First-principles data

r²SCAN gives a V_Ge (q = 0) center in thortveitite-type Sc2Ge2O7 (space group C2/m) (Ge-rich conditions) an E_form of 9.11 eV.
r²SCAN predicts that a V_O (q = 0) center in KTaP2O6(P2O7) (space group P212121) (4a position, fractional coordinates 0.15, 0.94, 0.09, oxygen-rich environment) has an E_form of 3.56 eV.
r²SCAN gives a v_Bi (q = 0) center in BiZn2VO6 (space group P-1) (Bi-rich conditions) an E_form of 6.25 eV.
r²SCAN gives a V_Pd (q = 0) center in EuPdCd (space group Pnma) (Pd-rich conditions) an E_form of 1.53 eV.
r²SCAN gives a neutral Re vacancy in TmRe2 (space group P63/mmc) (site 6h at 0.83 0.66 0.25, Re-rich) an E_form of 3.28 eV.
r²SCAN gives a V_Sc (q = 0) center in Sc2O (space group I41/amd) (Sc-rich conditions) an E_form of 1.82 eV.
r²SCAN predicts that a V_Zr (q = 0) center in scheelite ZrGeO4 (Zr-rich conditions) has an E_form of 17.23 eV.
r²SCAN+U predicts that a neutral Ga vacancy in Ca2MnGaO5 (space group Ima2) (Ga-rich) has an E_form of 5.14 eV.
r²SCAN gives a neutral F vacancy in MgRhF6 (space group R-3) (F-rich) an E_form of 3.21 eV.
r²SCAN gives a V_Cu (q = 0) center in YCuIn (space group P-62m) (1a position, fractional coordinates 0, 0, 0, copper-rich environment) an E_form of 0.68 eV.
r²SCAN gives a V_Co (q = 0) center in Co3Pt5 (space group P4/mmm) (Wyckoff site 2h, x = 0.5, y = 0.5, z = 0.38, cobalt-rich growth) an E_form of 1.42 eV.
r²SCAN predicts that a V_Ni (q = 0) center in gamma-Ni31Si12 (2c position, (x, y, z) = (0, 0, 0.4), nickel-rich environment) has an E_form of 0.56 eV.